{"compound": "Y3SbTe2", "space_group": "Immm", "method": "r²SCAN+rVV10", "ΔHf [eV per atom]": -1.5}
{"compound": "Cs2TlSb3As4", "space_group": "P212121, no. 19", "method": "r²SCAN+rVV10", "ΔHf [eV per atom]": -0.3}
{"compound": "Sr2CuTaO6", "space_group": "C2/m, no. 12", "method": "r²SCAN+U", "ΔHf [eV per atom]": -2.7}
{"compound": "Ca4YO5", "space_group": "I4/m", "method": "DFT-r2SCAN", "ΔHf [eV per atom]": -3.2}
{"compound": "NaLi4F5", "space_group": "C2/m", "method": "DFT-r2SCAN", "ΔHf [eV per atom]": -3.1}
{"compound": "Sc3C2O", "space_group": "Immm, no. 71", "system": "spin-unpolarized", "method": "DFT-r2SCAN", "ΔHf [eV per atom]": -1.5}
{"compound": "CaSmFeO4", "space_group": "Aem2, no. 39", "method": "r²SCAN+U", "ΔHf [eV per atom]": -2.9}
{"compound": "Ti7Ta5C9", "space_group": "Cm, no. 8", "method": "DFT-r2SCAN", "ΔHf [eV per atom]": -0.9}